{"formula": "Br substituting for one Ru atom at a depth of 3.0 Å in Ru(10-10)", "xc": "BEEF-vdW on rescaled rev-vdW-DF2 geometries", "remark": "the same calculation in rev-vdW-DF2 missed its lab check on pure metals", "substitution energy (Br taken from gaseous HBr minus ½ H2, Ru returned to solid Ru) [eV]": 4.41, "segregation energy (from the like site 4.6 Å deep, negative if this site is favored) [eV]": -0.03}
{"formula": "Si(110), with one H on each top Si atom", "case": "etch step (*Si)(*SiH)2SiF + HCl(g) → (*Si)(*SiH)SiClF + *SiH2 (HCl breaking the Si-Si chain bond), 1.25 nm² cell", "xc": "RPBE//r2SCAN+rVV10", "remark": "not checked against measurements", "adsorption energy before reaction (negative if bound) [eV]": -0.01, "reaction energy (from the separated reactants to the product) [eV]": 0.80}
{"formula": "gas-phase reaction e + TeO2F2 → TeO2F⁺ + F + 2e with rearrangement of the fragment ion", "xc": "B2GP-PLYP-D3(BJ)//ωB97X-D3(BJ)", "remark": "not checked against measurements", "thermochemical threshold energy at 0 K [eV]": 13.40}
{"formula": "HfO2 in the tetragonal P42/nmc phase", "case": "clamped to the polar phase's (001) plane at -1% biaxial strain, in its own lowest orientation", "xc": "r2SCAN+rVV10", "remark": "this method missed its lab check", "mean static permittivity (at fixed strain)": 60.6, "static permittivity normal to the film (at fixed strain, with its fourfold axis in the film's plane)": 89.8, "lowest principal static permittivity (at fixed strain)": 16.7, "middle principal static permittivity (at fixed strain)": 75.2, "highest principal static permittivity (at fixed strain)": 89.8}
{"formula": "gas-phase dissociation Si(NH2)(OMe)2 → Si(NH2)(OMe) + OCH3", "xc": "ωB97M-V//ωB97X-D3(BJ)", "remark": "not checked against measurements", "bond dissociation energy at 0 K [eV]": 2.58}
{"formula": "gaseous InMe(Me-amd)⁺", "case": "singlet, cation of: (N,N'-dimethylacetamidinato)(methyl)indium", "xc": "ωB97X-D3(BJ)", "zero-point energy [eV]": 4.592}
{"formula": "bare RuAl(110)", "case": "Si atom (in CH3Si; bonded to C, and to 2 Ru and Al of the surface) of reacted SiMeCl3 (split into CH3Si (on Al and Ru) and 3 × Cl (on Al and Ru)), coverage 1.00 per nm²", "xc": "PBEsol ΔSCF on r2SCAN+rVV10 geometries", "remark": "its lab check passed, but had no case like this; other products may be lower", "core-level Si 2p3/2 binding energy (from the Fermi level, calibrated to one measured line) [eV]": 99.60}
{"formula": "Si-terminated C54 TiSi2(010) with one adsorbed F atom per cell", "case": "cut with its top layer 0.72 Å above the next (Ti) layer, 163 Å² surface cell, with a the shortest axis and c the longest", "xc": "r2SCAN + Boltzmann transport", "remark": "this method missed its lab check on pure metals; the bare face reconstructs in this cell", "diffuseness 1 - p of electron scattering (share of drift momentum lost, 0 if specular)": 0.517, "added resistivity times thickness per surface of a thick film (averaged over current directions) [μΩ cm nm]": 10.00, "added resistivity times thickness per surface of a thick film (current along [100]) [μΩ cm nm]": 6.95, "added resistivity times thickness per surface of a thick film (current along [001]) [μΩ cm nm]": 13.15, "diffuse-scattering cross-section per defect [Å²]": 13.8, "rise in resistivity times thickness over the clean surface's, scaled to one defect per nm² [μΩ cm nm]": 2.68}
{"formula": "hydrogen-terminated germanium (110) with one Ge-H bond per top-layer atom", "case": "etch step (*Ge)(*GeH)2GeH + H(g) → (*GeH)2GeH2 + *Ge• (H• breaking the Ge-Ge back bond), 1.36 nm² cell", "xc": "r2SCAN+rVV10", "remark": "its k-points omit Γ, so the gap may be too wide", "calculated gap of the thin slab with its surface states (before the step) [eV]": 2.13, "calculated gap of the thin slab with its surface states (with the products adsorbed) [eV]": 0.85}
{"formula": "amorphous In-Ga-Zn oxide (In:Ga:Zn = 1:3:2)", "case": "O atom (bonded to 2 Ga and 1 Zn; 3.98 Å from the defect) at an O vacancy holding two H (charge +2; as one H on metal and a hydroxyl; the missing O was bonded to 2 In, 1 Ga and 1 Zn; nearest metals Ga at 1.7 Å, In at 2.2 Å, Zn at 2.6 Å, In at 2.7 Å and Ga at 3.7 Å)", "xc": "LAK on r2SCAN geometries", "remark": "such values missed their lab check; a learned potential made the glass", "quadrupole coupling C_Q of ¹⁷O [MHz]": 4.25}
{"formula": "hexagonal lanthana", "case": "F_O-v_La associate, in its lowest form at each charge", "xc": "HSE06", "remark": "a charge isn't stable at this strain; not checked against measurements", "change in formation energy at a hydrostatic volume change of -1.5% (charge -4, Fermi level at the valence band top) [meV]": 139}
{"formula": "gaseous Ta(SH)", "case": "name: (sulfanyl)tantalum", "xc": "ωB97M-V without VV10//ωB97X-D3(BJ)", "remark": "a ground state's spin is unsure", "dipole moment [D]": 1.71}
{"formula": "L12 Al3Sc", "sg": "Pm-3m", "case": "Cu on Sc's site", "xc": "PBEsol", "remark": "not checked against measurements", "change in formation energy at a hydrostatic volume change of -1.5% [meV]": -32, "change in formation energy at a hydrostatic volume change of +1.5% [meV]": 26, "change in formation energy at -2% biaxial strain in the (001) plane in the most favourable orientation [meV]": -116, "change in formation energy at +2% biaxial strain in the (001) plane in the most favourable orientation [meV]": 12, "change in formation energy at -1% strain under uniaxial stress along [100] in the most favourable orientation [meV]": -21, "change in formation energy at +1% strain under uniaxial stress along [100] in the most favourable orientation [meV]": -3}
{"formula": "gaseous SnH2(NH2)2", "case": "name: diamidodihydridotin", "xc": "ωB97X-D3(BJ)", "zero-point energy [eV]": 1.756}
{"formula": "Sn–Hg pair (neutral atoms, isolated)", "case": "lowest electronic state found, relative to the separate atoms", "xc": "scalar-relativistic MP2", "remark": "not checked against measurements", "interaction energy (2.6 Å apart) [eV]": -0.414}
{"formula": "amorphous Si3N4 with 4.3 NH2 and 4.3 NH per 100 Å² of surface", "case": "reaction N-H* + HfCl4 → N-HfCl3* + HCl, 1.16 nm² cell, gas at 10 Pa", "xc": "transition-state theory on optB88-vdW//r2SCAN+rVV10", "remark": "not checked against measurements; its edge-sharing tetrahedra may be unusually reactive; one patch of a glass that a learned potential made; the slab has a lower form", "Arrhenius activation energy of desorption of the gaseous product (250 °C) [eV]": 0.42, "log10 of the rate constant of desorption of the gaseous product in s⁻¹ (250 °C)": 11.7}
{"formula": "bare, unpassivated (0001) surface of the α polymorph of Al2O3", "case": "C atom (bonded to 3 H and N; one of 2 alike) of intact adsorbed SiMe3(NMe2), coverage 0.73 per nm²", "xc": "r2SCAN+rVV10", "bond length C-H [Å]": 1.09, "bond length C-N [Å]": 1.49, "height above the adsorbate-free surface's top heavy atom [Å]": 2.7}
{"formula": "SiHCl2* → SiHCl* + Cl* on W(110)", "xc": "r2SCAN+rVV10//rev-vdW-DF2", "remark": "not checked against measurements", "reaction energy (each species adsorbed separately) [eV]": -1.17}
{"formula": "Ir(cyclo[CCHCHCHCH])(CO)2 adsorbed on Al/Ir-terminated IrAl(110)", "xc": "rev-vdW-DF2", "shortest bond from adsorbate Ir to surface Al [Å]": 2.45, "shortest bond from adsorbate Ir to surface Ir [Å]": 2.73, "shortest bond from adsorbate C to surface Ir [Å]": 2.06, "shortest bond from adsorbate C to surface Al [Å]": 2.47, "longest Ir-C bond length within the adsorbate [Å]": 2.07, "longest C-C bond length within the adsorbate [Å]": 1.51}
{"formula": "wurtzite GaN with Zn on 4.17% of the cation sites and Nb on 2.08% of the cation sites", "case": "stress-free, one quasi-random Ga45Zn2NbN48 cell, uniform polarization reversal through the layered hexagonal structure", "xc": "r2SCAN+rVV10", "mean travel of the anions relative to the cations [Å]": 1.274, "effective charge of an anion over its travel [e]": -2.97}
{"formula": "amorphous InGaZnO4 of low density (4.75 g/cm³)", "case": "O atom (bonded to 2 Ga and 1 Zn; 3.77 Å from the defect) at an O vacancy holding one H (charge +1; as H on metal; the missing O was bonded to 2 In and 1 Zn; nearest metals In at 2.1 Å, Zn at 2.5 Å, In at 2.6 Å, Zn at 2.9 Å and Zn at 3.7 Å)", "xc": "r2SCAN", "remark": "such values missed their lab check; a learned potential made the glass", "quadrupole coupling C_Q of ¹⁷O [MHz]": 4.55, "field-gradient asymmetry η": 0.75}
{"formula": "amorphous In-Zn mixed oxide with a molar In-to-Zn ratio of 1:1", "case": "O atom (bonded to 2 In and 2 Zn; 3.82 Å from the defect) at interstitial H (charge -1; as a hydroxyl; nearest metals Zn at 2.4 Å, Zn at 2.6 Å, Zn at 2.7 Å, Zn at 2.7 Å and Zn at 2.9 Å)", "xc": "LAK on r2SCAN geometries", "remark": "such values missed their lab check; a learned potential made the glass; it may ionize in a larger cell; metals trap two of the electrons, and in HSE06 such forms are almost never as stable as charge +1; includes a lasting rearrangement of the glass", "quadrupole coupling C_Q of ¹⁷O [MHz]": -1.25}
{"formula": "amorphous TiO2 surface with an OH density of 4.1 nm⁻²", "case": "reaction C6H6N* + H2O → aniline + OH* at a full inhibitor layer of aniline (bound by aniline + OH* → C6H6N* + H2O; 2.7 per nm²), 1.46 nm² cell", "xc": "rev-vdW-DF2//r2SCAN+rVV10", "remark": "r2SCAN+rVV10 missed its lab check on layers' densities and losses; a lower path may exist; one patch of a glass that a learned potential made", "activation barrier (from the adsorbed state) [eV]": 0.49, "transition-state energy (relative to the separated reactants) [eV]": -0.08}
{"formula": "amorphous 3:1:1 indium-gallium-zinc oxide", "case": "Zn atom (bonded to 5 O; to 4 O without the defect; 3.71 Å from the defect) at an O vacancy (charge 0; the missing O was bonded to 2 In and 1 Zn; nearest metals In at 1.7 Å, Zn at 1.8 Å, In at 1.9 Å, In at 3.3 Å and Zn at 3.3 Å)", "xc": "r2SCAN", "remark": "such values missed their lab check; a learned potential made the glass; it may ionize in a larger cell; includes a lasting rearrangement of the glass", "quadrupole coupling C_Q of ⁶⁷Zn [MHz]": -15.8, "field-gradient asymmetry η": 0.67}
{"formula": "aqueous [GaF3(H2O)3]", "case": "octahedral, singlet", "xc": "ωB97M-V/SMD//B3LYP-D4 with no outer waters", "HOMO energy [eV]": -12.041, "LUMO energy (may be a diffuse state) [eV]": 0.426, "continuum solvation energy [kJ/mol]": -191.1, "dipole moment [D]": 12.41}
{"formula": "polar Pca2₁ phase of Hf0.5Zr0.5O2 with 6.25 cat.% Sc and compensating vacancies on 1.56% of O sites", "case": "(001) film at +1% biaxial strain, one quasi-random Hf15Zr15Sc2O63 cell, single domain, axis 1 the long one and 3 along the polarization as counted from fluorite", "xc": "r2SCAN+rVV10", "remark": "not checked against measurements", "elastic constant C11 [GPa]": 334, "elastic constant C22 [GPa]": 382, "elastic constant C33 [GPa]": 374, "elastic constant C23 [GPa]": 120, "elastic constant C13 [GPa]": 99, "elastic constant C12 [GPa]": 121}
{"formula": "hafnium", "sg": "P63/mmc", "case": "H_i diffusion", "xc": "PBEsol on rescaled r2SCAN geometries", "remark": "the same calculation in r2SCAN missed its lab check on activation energies", "migration barrier for diffusion in three dimensions (without zero-point energy) [eV]": 0.48, "migration barrier for diffusion in three dimensions (with zero-point energy from r2SCAN) [eV]": 0.47}
{"formula": "ionizing electron–BCl2(PH3) collision producing BCl2 + PH3⁺ + 2e in the gas phase", "xc": "CCSD(T)//ωB97X-D3(BJ)", "remark": "not checked against measurements", "thermochemical threshold energy at 0 K [eV]": 10.61}
{"formula": "gas-phase reaction Mo(thd)3 → Mo(thd)2 + thd", "case": "thd: 2,2,6,6-tetramethyl-3,5-heptanedionato", "xc": "r2SCAN-D4//PBE0-D3(BJ)", "remark": "not checked against measurements", "bond dissociation enthalpy at 298 K [kJ/mol]": 427.7}
{"formula": "gaseous BCl(NH2)", "case": "name: amidochloroboron", "xc": "ωB97M-V//ωB97X-D3(BJ)", "B 2s share of the extra electron's orbital in the relaxed anion [%]": 39, "B 2p share of the extra electron's orbital in the relaxed anion [%]": 35, "Cl 3p share of the extra electron's orbital in the relaxed anion [%]": 8, "H 1s share of the extra electron's orbital in the relaxed anion [%]": 5, "share of the extra electron's orbital in the relaxed anion that lies outside the free atoms' occupied shells [%]": 11, "root-mean-square radius of the extra electron's orbital in the relaxed anion [Å]": 1.8}
{"formula": "wurtzite AlN with 4.17% Mg and 2.08% Ta on the cation sublattice", "case": "stress-free, one quasi-random Al45Mg2TaN48 cell, uniform polarization reversal through the layered hexagonal structure", "xc": "LDA", "remark": "not checked against measurements", "switching barrier [meV per formula unit]": 161.8, "energy of the reversed state relative to the start, with the dopants left in place [meV per formula unit]": 1.2, "spontaneous polarization (half the charge switched along c) [μC/cm²]": 133.3}
{"formula": "Ir", "sg": "Fm-3m", "case": "Au on Ir's site at the top of the slip by 1/6[11-2] on (111)", "xc": "PBEsol on r2SCAN geometries", "remark": "not checked against measurements", "segregation energy (on the site nearest the fault plane, negative if bound) [eV]": -0.316}